Simulation summary

- MgSeO4 (magnesium selenate) (Cmcm), ISPIN = 1: r²SCAN calculated density 3.83 g/cm^3, cohesive energy Ec 4.17 eV atom⁻¹
- Y3Al4 (Immm): GGA-PBEsol calculated density 3.98 g/cm^3, energy above the convex hull of competing phases 36 meV atom⁻¹, density of states at the Fermi level 0.85 per eV per atom
- BaLaGaO4 (P212121): r2SCAN+rVV10 calculated density 6.39 g/cm^3, energy above the convex hull of competing phases -22 meV atom⁻¹, cohesive energy Ec 6.01 eV atom⁻¹
- Ba2ZnN2 (I4/mmm): r2SCAN+rVV10 calculated density 5.52 g/cm^3, energy above the convex hull of competing phases -55 meV atom⁻¹, cohesive energy Ec 3.81 eV atom⁻¹
- orthorhombic silver aluminum oxide: r2SCAN+rVV10 calculated density 5.50 g/cm^3, energy above the convex hull of competing phases 103 meV atom⁻¹, cohesive energy Ec 5.27 eV atom⁻¹
- Y2Ag2Zn (Immm): r2SCAN+rVV10 calculated density 6.88 g/cm^3, cohesive energy Ec 3.61 eV atom⁻¹, density of states at the Fermi level 0.619 per eV per atom
- RbScO2 (R-3m): r²SCAN calculated density 4.60 g/cm^3, energy above the convex hull of competing phases -22 meV atom⁻¹, cohesive energy Ec 5.53 eV atom⁻¹
- AgNbO3 (silver niobium oxide) (C2/m): r2SCAN+rVV10 calculated density 5.97 g/cm^3, energy above the convex hull of competing phases 6 meV atom⁻¹, cohesive energy Ec 5.79 eV atom⁻¹ [expt.: AgNbO3 (perovskite type): density 6.782 g/cm³ (X-ray cell volume)]
- Pt32N (P-43m), ISPIN = 1: r²SCAN calculated density 20.77 g/cm^3, cohesive energy Ec 5.60 eV atom⁻¹, density of states at the Fermi level 1.546 per eV per atom
- ScZnIn (P63mc): r²SCAN calculated density 6.21 g/cm^3, energy above the convex hull of competing phases -40 meV atom⁻¹, cohesive energy Ec 3.11 eV atom⁻¹, density of states at the Fermi level 0.18 per eV per atom
- Sn6GeO8 (F-43m): r2SCAN+rVV10 calculated density 5.32 g/cm^3, energy above the convex hull of competing phases 74 meV atom⁻¹, cohesive energy Ec 4.66 eV atom⁻¹
- MgHgZn2S4 (I-42m): r2SCAN+rVV10 calculated density 4.67 g/cm^3, energy above the convex hull of competing phases 40 meV atom⁻¹, cohesive energy Ec 3.20 eV atom⁻¹
- CoZr32Te31 (Cm): r²SCAN calculated density 7.29 g/cm^3, energy above the convex hull of competing phases 62 meV atom⁻¹, cohesive energy Ec 4.97 eV atom⁻¹, density of states at the Fermi level 0.37 per eV per atom
- Ba2NbN3 (C2/c): r²SCAN calculated density 5.62 g/cm^3, energy above the convex hull of competing phases -116 meV atom⁻¹, cohesive energy Ec 5.40 eV atom⁻¹
- InRuO4 (P2/c): r²SCAN calculated density 6.65 g/cm^3, energy above the convex hull of competing phases -2 meV atom⁻¹, cohesive energy Ec 4.72 eV atom⁻¹
- Cr2O3 (R-3c): r²SCAN calculated density 5.24 g/cm^3, cohesive energy Ec 5.53 eV atom⁻¹ [expt.: density 5.21 g/cm³ (specific gravity), cohesive energy 5.56 eV per atom]
- Zr2ZnN (P63/mmc): r²SCAN calculated density 6.67 g/cm^3, energy above the convex hull of competing phases 112 meV atom⁻¹, cohesive energy Ec 5.47 eV atom⁻¹, density of states at the Fermi level 0.39 per eV per atom
- Li2Ac2Sn3 (Cmcm): r2SCAN+rVV10 calculated density 7.02 g/cm^3, energy above the convex hull of competing phases -5 meV atom⁻¹, cohesive energy Ec 3.82 eV atom⁻¹, density of states at the Fermi level 0.20 per eV per atom
- CdBeSe2 (I-42d): r2SCAN+rVV10 calculated density 5.30 g/cm^3, energy above the convex hull of competing phases 23 meV atom⁻¹, cohesive energy Ec 3.47 eV atom⁻¹
- Hf2Mo2C3 (R-3m): r²SCAN calculated density 11.17 g/cm^3, energy above the convex hull of competing phases 69 meV atom⁻¹, cohesive energy Ec 7.30 eV atom⁻¹, density of states at the Fermi level 0.41 per eV per atom
- YTi2Fe9 (R-3m): r²SCAN calculated density 6.83 g/cm^3, energy above the convex hull of competing phases 4 meV atom⁻¹, cohesive energy Ec 4.73 eV atom⁻¹, density of states at the Fermi level 0.41 per eV per atom
- (C5H9N4)(CH3O3S)·H2O (P-1): r2SCAN+rVV10 calculated density 1.47 g/cm^3, energy above the convex hull of competing phases 110 meV atom⁻¹, cohesive energy Ec 4.36 eV atom⁻¹
- natisite-type lithium titanium silicate: r²SCAN calculated density 3.11 g/cm^3, energy above the convex hull of competing phases -16 meV atom⁻¹, cohesive energy Ec 5.92 eV atom⁻¹
- LaPt6B2 (P6/mmm): r²SCAN calculated density 14.54 g/cm^3, energy above the convex hull of competing phases -74 meV atom⁻¹, cohesive energy Ec 6.36 eV atom⁻¹, density of states at the Fermi level 0.30 per eV per atom